crystal, space group, system, method, remark, surface energy γ [J m-2]
Ag2SnSSe2, Cmc21, "(010) surface, 3.6 Å film", DFT-PBEsol, -, 0.27
rhombohedral Bi2AsS(11-20) surface, R-3m, 4.0 Å film, DFT-r2SCAN, -, 0.22
cubic intermetallic ScIrCoIn(110) surface, F-43m, 8.9 Å film, DFT (LDA), doubtful: it includes the strain energy of another functional's geometry, 1.84
monoclinic ordered In0.2Al0.8As0.4Sb0.6(010) surface, Cm, 8.5 Å film, DFT-r2SCAN, -, 0.60
ZrS, P4/nmm, "(100) surface, 16.1 Å film", DFT-PBEsol, -, 1.30
InAl3P2As2, Cm, "(010) surface, 8.0 Å film", DFT (LDA), doubtful: it includes the strain energy of another functional's geometry, 0.90
BaTa2O6, P-31m, "(11-20) surface, 10.7 Å film", DFT-PBEsol, -, 0.87
tetragonal strontium lead selenide SrPbSe2(110) surface, P4/mmm, 15.4 Å film, DFT-PBEsol, doubtful, 0.22
orthorhombic diiron carbide (Fe2C), Pbcm, "(010) surface plane, 7.3 Å film", GAM, doubtful: it includes the strain energy of another functional's geometry, 2.68
hexagonal iridium (Ir), P63/mmc, "(0001) surface plane, 15.5 Å film", DFT-PBEsol, -, 2.74
AgSnMnTe3, P21/m, "(100) surface, 15.1 Å film", DFT-r2SCAN, doubtful: it includes the strain energy of another functional's geometry, 0.17
RhCo2Al3, P4/mmm, "(110) surface, 8.2 Å film", MACE-MPA-0 (machine-learned potential), -, 1.98